Within SevenNet-l3i5 (machine-learned potential), IrCo₂NiGe₂ (P-4m2) is found to have a single-crystal elastic constant C44 of 10.54 GPa and a Voigt-Reuss-Hill Poisson ratio ν_VRH of 0.421.